DFT results

Task: estimate the harmonic transition-state theory on rev-vdW-DF2 result for the splitting of AlH(CH3)2* into AlH(CH3)* and CH3* on the aluminum-terminated (001) face of theta-CuAl2 after preadsorption of 6.8 iodine atoms per square nanometer (surface cell area 1.46 nm²) (remark: this method missed its lab check on clean surfaces' barriers; the surface itself rearranges).
Answer: log10 of the reverse reaction rate per site in s⁻¹ at unit coverages and 300 °C 4.7 and decadic logarithm of the reactive sticking coefficient at 300 °C in the absence of blocking by the layer -5.6

Task: estimate the harmonic transition-state theory on optB88-vdW//rev-vdW-DF2 result for the reaction SiH3N(C(CH3)(NCH(CH3)2))(CH(CH3)2)* → SiH2N(C(CH3)(NCH(CH3)2))(CH(CH3)2)* + H* on Ni/Si-terminated NiSi(010) (axes b < a < c) (remark: the same calculation in rev-vdW-DF2 missed its lab check on barriers).
Answer: log10 of the reverse reaction rate per site in s⁻¹ at unit coverages and 300 °C 5.7 and log10 of the reaction probability per gas-surface collision at 300 °C 0.0